Relaxed structures from a DFT study of N on Si's site at the 90° Shockley partial in Si (Fd-3m)

They can include metastable forms and reference structures, such as a clean host or a free molecule. Learned potentials proposed many of the starting structures, and made any amorphous part.

The defect in the dipole's cell (NSi575, charge +1, net moment 0.6 μB), relaxed in r2SCAN:
576
Lattice="18.8433 -18.9121 -0.0004 21.0148 18.9121 -0.0003 0 0 15.3992" pbc="T T T"
Si 23.09 -12.995 0.047
Si 18.694 -12.197 0.045
Si 25.263 -12.159 0.036
Si 11.943 -9.863 0.04
Si 18.648 -9.838 0
Si 14.181 -9.055 0.005
Si 26.263 9.039 0.001
Si 28.511 9.815 0.039
Si 15.167 12.185 0.034
Si 21.755 12.212 0.043
Si 17.339 13.023 0.045
Si 21.015 -16.156 0.11
Si 16.604 -15.333 0.103
Si 16.482 -12.976 0.056
Si 7.484 -6.688 0.058
Si 9.707 -5.805 0.052
Si 9.695 -3.386 0.072
Si 31.767 -2.876 0.133
Si 5.073 -2.763 0.116
Si 35.414 2.791 0.118
Si 8.648 2.893 0.13
Si 4.349 3.563 0.107
N 31.41 3.652 0.134
Si 30.939 5.456 0.08
Si 33.008 6.652 0.063
Si 23.974 12.99 0.053
Si 17.232 15.382 0.106
Si 23.873 15.351 0.1
Si 19.419 16.168 0.109
Si 37.954 -0.386 0.2
Si 2.487 0.397 0.202
Si 4.743 -0.404 0.267
Si 35.707 0.432 0.268
Si 31.288 -0.607 0.534
Si 9.089 0.614 0.535
Si 29.025 -0.616 1.411
Si 11.358 0.625 1.423
Si 15.735 -0.398 1.685
Si 22.393 -0.389 1.746
Si 17.995 0.396 1.746
Si 24.65 0.394 1.682
Si 31.985 2.901 1.742
Si 26.368 -5.925 1.837
Si 26.417 -3.59 1.794
Si 13.144 -3.483 1.824
Si 19.892 -3.539 1.822
Si 28.628 -2.897 1.776
Si 15.442 -2.745 1.816
Si 22.125 -2.738 1.81
Si 18.274 2.747 1.809
Si 24.924 2.739 1.814
Si 11.774 2.909 1.781
Si 27.216 3.468 1.823
Si 13.987 3.6 1.796
Si 20.507 3.552 1.82
Si 14.053 5.94 1.837
Si 15.314 -9.823 1.937
Si 21.953 -9.845 1.919
Si 28.523 -9.793 1.861
Si 17.542 -9.046 1.921
Si 24.148 -9.038 1.905
Si 30.738 -6.775 1.855
Si 17.564 -6.685 1.876
Si 24.163 -6.695 1.862
Si 13.083 -5.865 1.881
Si 19.794 -5.898 1.864
Si 27.359 5.834 1.861
Si 20.629 5.913 1.861
Si 29.669 6.474 1.901
Si 16.258 6.713 1.859
Si 22.865 6.698 1.87
Si 9.69 6.802 1.857
Si 29.647 8.933 1.923
Si 16.28 9.059 1.903
Si 22.901 9.062 1.917
Si 11.906 9.819 1.86
Si 25.137 9.835 1.928
Si 18.477 9.865 1.914
Si 17.714 -16.138 2.04
Si 19.911 -15.35 2.031
Si 13.153 -12.986 1.998
Si 19.799 -12.993 1.979
Si 15.366 -12.186 1.982
Si 21.996 -12.2 1.968
Si 10.822 -9.05 1.959
Si 10.827 -6.641 1.962
Si 32.917 -5.965 1.965
Si 6.327 -5.91 1.985
Si 32.854 -3.632 2.04
Si 6.249 -3.533 2.027
Si 8.467 -2.66 2.033
Si 34.973 -2.715 2.034
Si 5.442 2.761 2.044
Si 34.242 3.567 2.02
Si 7.57 3.658 2.043
Si 7.512 5.991 1.968
Si 18.438 12.223 1.962
Si 25.111 12.206 1.971
Si 20.641 13.006 1.974
Si 20.533 15.363 2.025
Si 22.735 16.147 2.033
Si 1.415 -0.403 2.122
Si 39.024 0.412 2.121
Si 34.587 -0.355 2.192
Si 5.808 0.413 2.216
Si 32.309 0.48 2.292
Si 8.088 -0.321 2.395
Si 12.368 -0.311 3.417
Si 28.034 0.318 3.406
Si 25.741 -0.395 3.58
Si 14.66 0.405 3.586
Si 29.652 -3.721 3.724
Si 16.546 -3.539 3.748
Si 23.198 -3.527 3.738
Si 18.805 -2.751 3.743
Si 12.021 -2.655 3.74
Si 25.419 -2.738 3.712
Si 19.07 -0.398 3.678
Si 21.322 0.408 3.678
Si 28.401 2.658 3.702
Si 14.991 2.751 3.713
Si 21.588 2.761 3.744
Si 17.211 3.544 3.737
Si 23.846 3.544 3.749
Si 10.771 3.758 3.731
Si 25.233 -9.821 3.836
Si 20.861 -9.047 3.839
Si 27.429 -9.04 3.788
Si 14.199 -6.669 3.812
Si 20.886 -6.687 3.794
Si 27.431 -6.719 3.767
Si 29.649 -6.03 3.767
Si 16.452 -5.902 3.795
Si 23.1 -5.885 3.781
Si 30.74 3.404 3.777
Si 17.322 5.904 3.78
Si 23.979 5.906 3.785
Si 10.782 6.064 3.77
Si 13 6.747 3.766
Si 19.537 6.705 3.79
Si 26.244 6.66 3.794
Si 26.266 9.039 3.844
Si 13.003 9.068 3.787
Si 19.571 9.066 3.834
Si 15.198 9.849 3.833
Si 21.789 9.851 3.846
Si 16.477 -12.984 3.913
Si 23.092 -12.994 3.9
Si 18.69 -12.201 3.9
Si 25.264 -12.157 3.887
Si 11.939 -9.854 3.889
Si 18.647 -9.839 3.852
Si 14.176 -9.048 3.855
Si 7.489 -6.702 3.892
Si 9.708 -5.806 3.898
Si 9.694 -3.387 3.921
Si 30.73 5.794 3.908
Si 32.966 6.663 3.904
Si 28.521 9.794 3.858
Si 15.165 12.186 3.885
Si 21.755 12.212 3.893
Si 17.338 13.022 3.891
Si 23.974 12.99 3.902
Si 17.231 15.38 3.946
Si 23.872 15.351 3.95
Si 21.016 -16.156 3.965
Si 16.565 -15.345 3.951
Si 5.072 -2.762 3.965
Si 31.768 -2.818 3.951
Si 37.935 -0.388 4.045
Si 35.363 2.765 3.972
Si 8.647 2.892 3.98
Si 4.35 3.563 3.96
Si 19.417 16.168 3.957
Si 4.743 -0.404 4.118
Si 2.487 0.397 4.054
Si 35.673 0.412 4.108
Si 31.336 -0.516 4.327
Si 9.088 0.613 4.385
Si 29.071 -0.592 5.26
Si 11.356 0.625 5.273
Si 15.735 -0.396 5.535
Si 24.67 0.407 5.529
Si 26.439 -3.573 5.645
Si 28.654 -2.876 5.626
Si 22.407 -0.382 5.593
Si 17.995 0.398 5.596
Si 11.773 2.909 5.63
Si 13.984 3.601 5.644
Si 28.525 -9.792 5.71
Si 30.738 -6.772 5.703
Si 17.561 -6.69 5.725
Si 24.17 -6.687 5.711
Si 13.085 -5.858 5.731
Si 19.793 -5.899 5.714
Si 26.375 -5.913 5.686
Si 13.145 -3.478 5.674
Si 19.897 -3.538 5.671
Si 15.443 -2.743 5.666
Si 22.132 -2.732 5.658
Si 18.274 2.748 5.66
Si 24.977 2.751 5.654
Si 27.288 3.481 5.653
Si 20.509 3.554 5.672
Si 14.053 5.94 5.687
Si 20.633 5.915 5.709
Si 27.346 5.858 5.724
Si 16.258 6.715 5.71
Si 22.871 6.698 5.717
Si 9.691 6.802 5.707
Si 11.907 9.822 5.709
Si 13.1 -13.01 5.84
Si 19.798 -12.994 5.83
Si 15.328 -12.207 5.826
Si 21.995 -12.199 5.818
Si 15.301 -9.836 5.785
Si 21.955 -9.842 5.768
Si 17.532 -9.054 5.77
Si 10.821 -9.033 5.814
Si 24.15 -9.033 5.755
Si 10.829 -6.63 5.814
Si 6.33 -5.917 5.827
Si 32.909 -5.943 5.806
Si 31.962 2.672 5.827
Si 7.514 5.991 5.818
Si 29.604 6.621 5.818
Si 29.619 9.019 5.814
Si 16.28 9.062 5.755
Si 22.904 9.062 5.765
Si 25.141 9.836 5.776
Si 18.477 9.866 5.763
Si 18.438 12.224 5.811
Si 25.112 12.207 5.819
Si 20.641 13.006 5.824
Si 17.693 -16.14 5.888
Si 19.897 -15.353 5.88
Si 32.84 -3.603 5.875
Si 6.25 -3.538 5.872
Si 8.467 -2.662 5.883
Si 34.983 -2.741 5.888
Si 5.443 2.76 5.895
Si 34.182 3.533 5.875
Si 7.571 3.658 5.894
Si 20.531 15.364 5.875
Si 22.733 16.147 5.882
Si 1.406 -0.404 5.969
Si 39.01 0.41 5.968
Si 34.615 -0.396 6.063
Si 5.807 0.411 6.067
Si 8.087 -0.322 6.245
Si 32.337 0.345 6.227
Si 12.367 -0.309 7.267
Si 28.044 0.326 7.257
Si 25.75 -0.389 7.429
Si 14.658 0.406 7.435
Si 19.074 -0.397 7.525
Si 21.329 0.411 7.523
Si 27.428 -9.041 7.636
Si 20.887 -6.687 7.643
Si 27.429 -6.72 7.616
Si 29.647 -6.035 7.617
Si 16.452 -5.903 7.644
Si 23.101 -5.883 7.63
Si 29.652 -3.728 7.579
Si 16.548 -3.539 7.596
Si 23.203 -3.525 7.586
Si 12.02 -2.652 7.591
Si 18.807 -2.749 7.591
Si 25.425 -2.733 7.561
Si 28.4 2.663 7.583
Si 14.986 2.751 7.561
Si 21.606 2.763 7.587
Si 17.205 3.546 7.583
Si 23.874 3.547 7.587
Si 10.773 3.758 7.581
Si 17.324 5.904 7.628
Si 23.975 5.91 7.64
Si 10.783 6.064 7.62
Si 13 6.748 7.616
Si 19.54 6.708 7.639
Si 13.003 9.071 7.637
Si 23.093 -12.994 7.748
Si 18.679 -12.203 7.746
Si 25.264 -12.157 7.736
Si 11.935 -9.853 7.739
Si 18.644 -9.841 7.7
Si 25.232 -9.822 7.684
Si 14.173 -9.05 7.704
Si 20.859 -9.048 7.687
Si 14.199 -6.67 7.661
Si 26.231 6.669 7.655
Si 26.261 9.049 7.701
Si 19.572 9.069 7.684
Si 28.502 9.844 7.738
Si 15.195 9.861 7.681
Si 21.792 9.851 7.696
Si 15.159 12.202 7.731
Si 21.756 12.213 7.743
Si 17.34 13.016 7.744
Si 21.009 -16.158 7.812
Si 16.549 -15.348 7.804
Si 16.461 -12.987 7.756
Si 7.48 -6.672 7.758
Si 9.708 -5.799 7.752
Si 9.694 -3.383 7.772
Si 31.775 -2.856 7.83
Si 5.074 -2.771 7.816
Si 35.344 2.764 7.823
Si 8.65 2.892 7.83
Si 30.732 3.382 7.776
Si 4.345 3.562 7.808
Si 30.726 5.791 7.755
Si 32.956 6.663 7.76
Si 23.976 12.99 7.752
Si 17.234 15.368 7.805
Si 23.871 15.351 7.8
Si 19.416 16.167 7.809
Si 37.939 -0.387 7.903
Si 2.481 0.394 7.902
Si 4.74 -0.41 7.967
Si 35.68 0.41 7.971
Si 31.327 -0.578 8.231
Si 9.089 0.612 8.235
Si 29.055 -0.602 9.116
Si 11.357 0.625 9.124
Si 15.734 -0.396 9.383
Si 22.406 -0.383 9.441
Si 17.993 0.397 9.441
Si 24.669 0.408 9.377
Si 26.373 -5.917 9.535
Si 26.433 -3.578 9.495
Si 13.144 -3.479 9.523
Si 19.897 -3.538 9.519
Si 28.646 -2.884 9.478
Si 15.442 -2.743 9.514
Si 22.132 -2.733 9.506
Si 18.27 2.748 9.501
Si 24.971 2.751 9.51
Si 11.773 2.908 9.481
Si 27.281 3.481 9.522
Si 13.985 3.6 9.495
Si 20.502 3.555 9.505
Si 14.054 5.94 9.536
Si 15.3 -9.838 9.634
Si 21.954 -9.843 9.616
Si 28.525 -9.792 9.559
Si 17.531 -9.055 9.619
Si 24.149 -9.034 9.603
Si 30.74 -6.772 9.554
Si 17.56 -6.691 9.574
Si 24.168 -6.689 9.56
Si 13.084 -5.859 9.581
Si 19.792 -5.899 9.562
Si 20.631 5.916 9.56
Si 27.344 5.859 9.579
Si 16.258 6.716 9.556
Si 22.869 6.7 9.572
Si 9.691 6.802 9.556
Si 16.279 9.064 9.599
Si 22.903 9.063 9.617
Si 11.907 9.821 9.559
Si 25.139 9.837 9.633
Si 18.477 9.866 9.615
Si 17.689 -16.141 9.737
Si 19.894 -15.353 9.727
Si 13.097 -13.012 9.693
Si 19.797 -12.995 9.674
Si 15.326 -12.208 9.675
Si 21.994 -12.2 9.664
Si 10.82 -9.035 9.667
Si 10.829 -6.631 9.665
Si 6.33 -5.917 9.698
Si 32.912 -5.949 9.669
Si 6.25 -3.538 9.733
Si 8.467 -2.662 9.735
Si 34.984 -2.742 9.743
Si 5.444 2.76 9.74
Si 34.172 3.53 9.742
Si 7.571 3.658 9.741
Si 7.514 5.991 9.667
Si 29.604 6.618 9.668
Si 29.618 9.017 9.666
Si 18.437 12.224 9.666
Si 25.112 12.208 9.673
Si 20.64 13.006 9.674
Si 20.529 15.364 9.727
Si 22.732 16.148 9.734
Si 32.845 -3.611 9.756
Si 1.407 -0.403 9.823
Si 39.01 0.411 9.824
Si 31.947 2.676 9.825
Si 34.611 -0.397 9.923
Si 5.808 0.411 9.914
Si 8.087 -0.322 10.095
Si 32.329 0.339 10.106
Si 12.368 -0.311 11.117
Si 28.036 0.322 11.112
Si 25.741 -0.394 11.278
Si 14.66 0.405 11.285
Si 29.66 -3.717 11.431
Si 16.545 -3.54 11.444
Si 23.198 -3.527 11.435
Si 18.803 -2.752 11.438
Si 12.021 -2.655 11.441
Si 25.42 -2.738 11.41
Si 19.067 -0.399 11.372
Si 21.319 0.408 11.367
Si 14.991 2.75 11.412
Si 21.575 2.761 11.426
Si 17.211 3.545 11.432
Si 23.826 3.548 11.416
Si 10.772 3.758 11.431
Si 18.646 -9.841 11.548
Si 25.234 -9.82 11.533
Si 20.86 -9.048 11.535
Si 27.431 -9.039 11.485
Si 14.198 -6.671 11.51
Si 20.886 -6.688 11.491
Si 27.434 -6.716 11.464
Si 29.654 -6.027 11.467
Si 16.451 -5.904 11.493
Si 23.099 -5.885 11.479
Si 28.391 2.661 11.456
Si 17.321 5.904 11.477
Si 23.976 5.908 11.493
Si 10.782 6.064 11.47
Si 13 6.747 11.466
Si 19.537 6.705 11.489
Si 26.241 6.664 11.515
Si 13.003 9.068 11.486
Si 19.571 9.066 11.535
Si 15.199 9.849 11.531
Si 21.789 9.851 11.546
Si 16.473 -12.986 11.6
Si 23.093 -12.993 11.595
Si 18.687 -12.202 11.591
Si 25.265 -12.156 11.585
Si 11.937 -9.857 11.59
Si 14.174 -9.05 11.554
Si 7.488 -6.703 11.623
Si 9.707 -5.806 11.605
Si 9.694 -3.387 11.623
Si 30.727 5.791 11.607
Si 32.962 6.66 11.617
Si 26.264 9.041 11.556
Si 28.52 9.792 11.619
Si 15.166 12.185 11.583
Si 21.755 12.212 11.593
Si 17.339 13.022 11.599
Si 23.974 12.99 11.603
Si 23.872 15.351 11.65
Si 21.016 -16.156 11.656
Si 16.554 -15.347 11.658
Si 5.072 -2.763 11.667
Si 31.777 -2.818 11.704
Si 35.347 2.765 11.676
Si 8.648 2.892 11.679
Si 4.351 3.564 11.654
Si 17.229 15.38 11.666
Si 19.415 16.169 11.663
Si 4.743 -0.405 11.816
Si 37.934 -0.386 11.76
Si 2.487 0.397 11.75
Si 35.67 0.413 11.832
Si 30.72 3.403 11.791
Si 31.325 -0.521 12.132
Si 9.089 0.613 12.084
Si 29.036 -0.614 12.97
Si 11.357 0.625 12.973
Si 15.734 -0.398 13.234
Si 24.645 0.394 13.222
Si 26.423 -3.587 13.344
Si 28.638 -2.897 13.329
Si 22.388 -0.39 13.287
Si 17.994 0.396 13.292
Si 24.892 2.741 13.336
Si 11.774 2.909 13.33
Si 27.166 3.473 13.319
Si 13.987 3.6 13.345
Si 28.524 -9.793 13.409
Si 30.739 -6.775 13.404
Si 17.562 -6.688 13.423
Si 24.165 -6.693 13.409
Si 13.082 -5.867 13.432
Si 19.792 -5.9 13.411
Si 26.37 -5.923 13.384
Si 13.143 -3.484 13.374
Si 19.89 -3.54 13.367
Si 15.442 -2.746 13.364
Si 22.122 -2.739 13.354
Si 18.273 2.748 13.355
Si 20.506 3.553 13.364
Si 27.355 5.834 13.437
Si 14.053 5.94 13.387
Si 20.629 5.913 13.41
Si 16.258 6.712 13.408
Si 22.864 6.698 13.42
Si 9.69 6.802 13.406
Si 11.907 9.819 13.408
Si 13.143 -12.995 13.537
Si 19.799 -12.993 13.524
Si 15.358 -12.193 13.519
Si 21.996 -12.199 13.514
Si 15.311 -9.828 13.481
Si 21.953 -9.844 13.465
Si 10.819 -9.053 13.521
Si 17.539 -9.049 13.468
Si 24.149 -9.037 13.452
Si 10.826 -6.643 13.517
Si 32.916 -5.963 13.513
Si 6.327 -5.911 13.54
Si 7.513 5.991 13.517
Si 16.281 9.059 13.452
Si 22.901 9.062 13.467
Si 25.137 9.835 13.482
Si 18.477 9.864 13.465
Si 18.438 12.222 13.515
Si 25.111 12.207 13.522
Si 20.641 13.006 13.524
Si 17.712 -16.138 13.579
Si 19.91 -15.35 13.572
Si 32.851 -3.629 13.596
Si 6.249 -3.534 13.578
Si 8.467 -2.661 13.584
Si 34.969 -2.714 13.601
Si 5.443 2.761 13.591
Si 34.209 3.555 13.604
Si 7.571 3.658 13.591
Si 29.667 6.466 13.595
Si 29.643 8.927 13.559
Si 20.532 15.363 13.576
Si 22.735 16.147 13.583
Si 1.415 -0.403 13.669
Si 39.025 0.413 13.669
Si 34.579 -0.356 13.793
Si 5.809 0.413 13.765
Si 8.088 -0.321 13.945
Si 32.284 0.445 14.03
Si 31.947 2.867 13.957
Si 12.368 -0.311 14.967
Si 27.96 0.25 14.951
Si 25.684 -0.442 15.128
Si 14.66 0.405 15.135
Si 19.069 -0.399 15.225
Si 21.322 0.408 15.223
Si 28.078 2.558 15.238
Si 27.426 -9.046 15.336
Si 20.88 -6.694 15.342
Si 27.425 -6.726 15.315
Si 29.643 -6.044 15.317
Si 16.452 -5.905 15.344
Si 23.091 -5.899 15.329
Si 29.642 -3.74 15.281
Si 16.545 -3.541 15.296
Si 23.174 -3.548 15.285
Si 18.805 -2.752 15.291
Si 25.388 -2.773 15.259
Si 12.021 -2.654 15.29
Si 14.991 2.75 15.262
Si 21.586 2.76 15.288
Si 17.211 3.543 15.285
Si 23.842 3.546 15.288
Si 10.773 3.758 15.281
Si 17.322 5.902 15.329
Si 23.97 5.907 15.34
Si 10.782 6.064 15.32
Si 13 6.747 15.316
Si 19.537 6.704 15.339
Si 13.003 9.07 15.337
Si 25.23 -9.824 15.384
Si 20.86 -9.051 15.386
Si 14.199 -6.674 15.36
Si 26.232 6.659 15.353
Si 19.571 9.065 15.385
Si 15.199 9.849 15.381
Si 21.788 9.85 15.396
